DFT results

1. Na2FeS2 (space group Ibam): DFT-PBE magnetic moment per atom 0.00 μB per atom
2. CrOsP (space group Pnma): DFT-r2SCAN ρ 11.14 g cm⁻³, decomposition energy (negative if stable) -60 meV per atom, cohesive energy 5.44 eV atom⁻¹
3. bridgmanite (magnesium metasilicate): DFT-HSE06 calculated min. direct gap 8.04 eV; vs measured: MgSiO3 (enstatite, Pbca): band gap = 8.8 eV (300 K, normal-incidence specular reflectance)
4. Th6ZnGe2 (space group I4/mcm): DFT-r2SCAN heat of formation -0.45 eV atom⁻¹
5. Pm4Lu2O9 (space group Cm): DFT-HSE06 (remark: 4f levels left out) calculated band gap 5.20 eV
6. ThTaO4Cl (space group P-1): DFT-r2SCAN heat of formation -3.31 eV atom⁻¹
7. RuP2O7 (space group P2_1): DFT-r2SCAN mean atomic volume 12.8 Å³ per atom
8. ordered Rb0.5Na0.5ZnP (space group P-3m1), gap: HSE06, wavelength: 589, thickness: 500: r2SCAN with independent particles and HSE06's gap, where absorption reaches 1 per μm photon energy at α = 1 × 10⁴ cm⁻¹ 1.67 eV